Computed values

compound	symmetry	method	result
tetragonal HfZn2Sn	#123	DFT-r2SCAN	resistivity times mean free path along worst axis 13.6 ×10⁻¹⁶ Ω m²
La2Cu4AlSi3	P-4m2	DFT-r2SCAN	resistivity times mean free path along worst axis 25.0 ×10⁻¹⁶ Ω m²
tetragonal Ti3Au2Al	#123	DFT-r2SCAN	resistivity times mean free path along worst axis 27.6 ×10⁻¹⁶ Ω m²; spin polarisation of current -4 %
orthorhombic CaPd2Ga5	#71	DFT-r2SCAN	resistivity times mean free path along worst axis 19.8 ×10⁻¹⁶ Ω m²